Simulation summary

Formula  Symmetry  Functional  Result
ZrFeCo$_{4}$  No. 216  LDA  net spin moment 1.16 μB/atom
MgZnAsH  No. 166  HSE06  calculated electronic band gap 1.48 eV